DFT results

porous low-k organosilicate glass (SiCOH) with two methyl groups per three Si atoms (simulated as Si27C18O45H54), reaction Si-CH3 + CH3OH → Si-OCH3 + CH4 of one molecule with one Si-CH3 bond, for one representative 1.83 Å Si–C bond, attacked Si coordinated by 3 O and 1 C, leaving C by 3 H and 1 Si, at 110°, 110° and 112° to the breaking bond
functional: rev-vdW-DF2 on r2SCAN+rVV10 geometries
remark: barely checked against measurements; the glass is a bond-switching model; probably about 0.2 eV too low, to judge by coupled cluster on molecules
transition-state energy (relative to the free gas and the empty glass): 1.57 eV
activation barrier (from the molecule's lowest state beside the bond): 2.04 eV

amorphous indium gallium zinc oxide with an atomic ratio of In:Ga:Zn = 2:1:2, O atom (of a hydroxyl; neighbours Ga at 1.99 Å (which has 4 O), In at 2.25 Å (5 O), In at 2.30 Å (6 O); H at 1.025 Å; 1.02 Å from the defect) at interstitial H (charge -1; as a hydroxyl; nearest metals In at 2.6 Å, In at 2.7 Å, Ga at 2.7 Å, In at 2.8 Å and In at 3.0 Å)
functional: LAK on r2SCAN geometries
remark: such values missed their lab check; a learned potential made the glass; it may ionize in a larger cell; metals trap two of the electrons, and in HSE06 such forms are almost never as stable as charge +1; includes a lasting rearrangement of the glass
quadrupole coupling C_Q of ¹⁷O: -3.34 MHz
field-gradient asymmetry η: 0.73

amorphous In-Ga oxide (In:Ga = 1:2), In atom (with a share of the trapped electrons; neighbours O at 2.15, 2.21, 2.26, 2.41 and 2.58 Å; nearest metal Ga at 2.79 Å; 1.75 Å from the defect) at an O vacancy (charge 0; the missing O was bonded to 2 In and 1 Ga; nearest metals Ga at 1.5 Å, In at 1.8 Å, In at 2.3 Å, Ga at 3.4 Å and Ga at 3.4 Å)
functional: r2SCAN ΔSCF
remark: not checked against measurements; a learned potential made the glass
core-level In 3d binding-energy shift (relative to its element's mean in the defect-free film): -0.04 eV

amorphous indium gallium zinc oxide with an atomic ratio of In:Ga:Zn = 1:3:2, O atom (bonded to 1 In and 2 Zn; 3.91 Å from the defect) at an O vacancy with one H 3.6 Å away (charge -1; as H on metal; the missing O was bonded to 1 Ga and 3 Zn; the metals nearest to the vacant site are Zn at 1.2 Å, Ga at 1.6 Å, Zn at 2.4 Å, Ga at 3.0 Å and Ga at 3.5 Å)
functional: HSE06 on r2SCAN geometries
remark: such values missed their lab check; a learned potential made the glass; metals trap two of the electrons, and in HSE06 such forms are almost never as stable as charge +1
quadrupole coupling C_Q of ¹⁷O: 5.20 MHz

fluorinated monoclinic HfO2(-111) surface (18.3 F/nm²), surface Hf atom (bonded to 3 O and 4 F, and to O of the adsorbate; 2.2 Å below the adsorbate-free surface's top heavy atom) beside intact adsorbed dicobalt hexacarbonyl tert-butylacetylene, adsorbed at a surface density of 0.76 × 10¹⁴ per cm²
functional: HSE06 ΔSCF on r2SCAN+rVV10 geometries
remark: its lab check passed, but had no case like this; the surface is metastable, as it has a lower form; a bond of the surface opens; less sure, as electrons probably drifted into a level that the hole pulls down; less sure for a transition metal in a compound
core-level Hf 4f7/2 binding-energy shift (relative to the substrate's own line): 0.99 eV

amorphous In-Zn mixed oxide with a molar In-to-Zn ratio of 1:2, Zn atom (bonded to 4 O; 3.36 Å from the defect) at interstitial H (charge -1; as H on metal; nearest metals In at 1.9 Å, Zn at 2.0 Å, In at 2.2 Å, In at 3.2 Å and In at 3.2 Å)
functional: LAK on r2SCAN geometries
remark: such values missed their lab check; a learned potential made the glass; usually not the lowest form at this charge
quadrupole coupling C_Q of ⁶⁷Zn: -25.6 MHz

amorphous Ga-Zn mixed oxide with a molar Ga-to-Zn ratio of 1:1, Ga atom (bonded to 4 O; 3.80 Å from the defect) at interstitial H (charge -1; as a hydroxyl; nearest metals Zn at 2.4 Å, Zn at 2.5 Å, Ga at 2.6 Å, Ga at 2.7 Å and Zn at 2.7 Å)
functional: r²SCAN
remark: not checked against measurements; a learned potential made the glass; metals trap two of the electrons; includes a lasting rearrangement of the glass; without the cell's charged background, about 0.2 eV higher per unit of positive charge; with the core hole its sign may differ
initial-state Ga 1s binding-energy shift (relative to its element's mean in the defect-free film): 0.18 eV
initial-state Ga 1s binding-energy shift (relative to the same atom without the defect): -0.12 eV

gaseous MnCp(CO)2(OH2), name: aquadicarbonyl(cyclopentadienyl)manganese
functional: ωB97X-D3(BJ)
Cp-Mn-O angle: 119 degrees

4H-SiC (P63mc), P on Si's site next to interstitial O, 4H polytype, charge -1, Cs symmetry, local vibrational mode: the 3rd highest of 5, in a phonon gap
functional: r²SCAN
share of the mode's kinetic energy (on a C 1.88 Å from the defect's P, the higher in share of 2 such): 0.46
share of the mode's kinetic energy (on a C 1.88 Å from the defect's P, the lower in share of 2 such): 0.10
share of the mode's kinetic energy (on the defect's P): 0.09
share of the mode's kinetic energy (on a nearby C, the higher in share of 2 such): 0.06
share of the mode's kinetic energy (on a nearby C, the lower in share of 2 such): 0.06
share of the mode's kinetic energy (on a Si 1.80 Å from the defect's O): 0.05

bare Ru(0001), band of the antisymmetric C-H stretch of CH3 bonded to Si (2 modes per cell) at the reacting site after the step SiHMe3 → SiMe3* + H*, 1.0 nm² cell
functional: GGA-PBEsol
remark: not checked against measurements; the product may have lower forms
infrared intensity (per cell, field normal to the surface): 1.7 km/mol

NiSi2 (Fm-3m), interstitial F, under 1 bar of F2, if no compound forms
functional: r²SCAN
remark: not checked against measurements; beyond the dilute limit, so only a formal value
log10 of the solubility in F atoms per host atom (100 °C): -0.4

aluminium nitride (AlN), Hf_Al–Y_Al complex, most favourable atomic arrangement for each defect charge
functional: r²SCAN
remark: not checked against measurements
relaxation volume (charge -1, Fermi level at the valence band top): 22.8 Å³
relaxation volume (charge -1, Fermi level at the conduction band bottom): 16.1 Å³
slope of the formation energy with tensile biaxial strain in the (001) plane (charge -1, Fermi level at the valence band top): -676 meV/%
slope of the formation energy with tensile strain under uniaxial stress along [100] (charge -1, Fermi level at the valence band top, minimum over orientations): -246 meV/%
slope of the formation energy with tensile strain under uniaxial stress along [100] (charge -1, Fermi level at the valence band top, maximum over orientations): -239 meV/%